| formula | symmetry | case | method | remark | result |
|---|---|---|---|---|---|
| TiPt2Se4Te2 | P-3m1 | +1% [11-20] uniaxial strain | r2SCAN+D3(BJ) | - | ⟨ε_⊥⟩ -0.384 % |
| ZrWO4 | Pc | - | HSE06 | - | lowest zone-center optical phonon frequency (negative if imaginary) 114.6 cm^-1 |
| KLi2F3 | I4/mmm | - | PBEsol | doubtful: the cell is unstable against strain in DFT | stiffness matrix element C11 50.70 GPa; stiffness matrix element C12 102.9 GPa; stiffness matrix element C13 14.38 GPa; stiffness matrix element C33 87.75 GPa; stiffness matrix element C44 17.58 GPa |
| In4GaAsP4 | R3m | - | PET-OMat-S (machine-learned potential) | without LO-TO splitting | top zone-centre optical mode 338 cm^-1 |